Computed values

rhombohedral PtPd2Te3Se3 (R3, rhombohedral) / GGA-PBEsol / E_f -0.37 eV atom⁻¹
Ca4AuCu (I422) / GGA-PBEsol / E_f -0.30 eV atom⁻¹
orthorhombic ordered Mg0.5Cd0.25Zn0.25Se0.75S0.25 (Amm2, orthorhombic) / AM05 / E_f -0.92 eV atom⁻¹
orthorhombic GaLa5 (Cmmm, orthorhombic) / HSE (remark: doubtful: it includes the strain energy of another functional's geometry) / E_f -0.15 eV atom⁻¹
CaY4Se7 (Cm) / PET-OMat-S (machine-learned potential) / E_f -1.89 eV atom⁻¹
cubic PdPtZr6 (Pm-3, cubic) / r²SCAN / E_f -0.46 eV atom⁻¹
tetragonal InMn2Ge (P4/mmm, tetragonal) / SCAN+rVV10 (remark: doubtful: it relaxed to a cell whose proportions differ from the given one's by over 8%) / E_f 0.01 eV atom⁻¹
trigonal Ge3SeTe2 (P3m1, trigonal) / GGA-PBEsol / E_f -0.14 eV atom⁻¹
rhombohedral BiScSb2Te6 (R3m, rhombohedral) / LDA / E_f -0.42 eV atom⁻¹
tetragonal InCu2Ta2 (I4/mmm, tetragonal) / r²SCAN / E_f 0.16 eV atom⁻¹
orthorhombic Ni2Ti2Si (Immm, orthorhombic) / r²SCAN+rVV10 (remark: doubtful: it includes the strain energy of another functional's geometry) / E_f -0.59 eV atom⁻¹
tetragonal Ta2ZrNbGe2 (I4mm, tetragonal) / LDA (remark: doubtful: it includes the strain energy of another functional's geometry) / E_f -0.53 eV atom⁻¹